DFT results

Calculations on the complex formed by nitrogen at an interstitial site and nitrogen at an interstitial site in monoclinic HfO2 (P2_1/c) (minimum-energy configuration at every charge state) with HSE06 (remark: not checked against measurements) yield a relaxation volume (charge +4, Fermi level at the valence band top) of 13.0 Å³, a relaxation volume (charge +4, Fermi level at the conduction band bottom) of 13.3 Å³, a slope of the formation energy with tensile biaxial strain in the (001) plane (charge +4, Fermi level at the valence band top) of -237 meV/% and a slope of the formation energy with tensile strain under uniaxial stress along [100] (charge +4, Fermi level at the valence band top) of -58 meV/%.

With r2SCAN, we obtain for niobium at an interstitial site in diamond cubic Si (minimum-energy configuration at every charge state) (remark: the spin is unsure) a relaxation volume (charge +1, Fermi level at the valence band top) of 9.8 Å³, a relaxation volume (charge +1, Fermi level at the conduction band bottom) of 7.0 Å³, a slope of the formation energy with tensile biaxial strain in the (001) plane (charge +1, Fermi level at the valence band top) of -75 meV/% and a slope of the formation energy with tensile strain under uniaxial stress along [110] (charge +1, Fermi level at the valence band top) of -35 meV/%.

With r2SCAN, we obtain for the complex formed by a missing carbon atom and boron replacing carbon in 3C-SiC (F-43m) (minimum-energy configuration at every charge state) (remark: not checked against measurements) a relaxation volume (charge -1, Fermi level at the valence band top) of 2.9 Å³, a relaxation volume (charge -1, Fermi level at the conduction band bottom) of 3.3 Å³, a slope of the formation energy with tensile biaxial strain in the (001) plane (charge -1, Fermi level at the valence band top, minimum over orientations) of -191 meV/%, a slope of the formation energy with tensile biaxial strain in the (001) plane (charge -1, Fermi level at the valence band top, maximum over orientations) of 217 meV/%, a slope of the formation energy with tensile strain under uniaxial stress along [110] (charge -1, Fermi level at the valence band top, minimum over orientations) of -110 meV/% and a slope of the formation energy with tensile strain under uniaxial stress along [110] (charge -1, Fermi level at the valence band top, maximum over orientations) of 127 meV/%.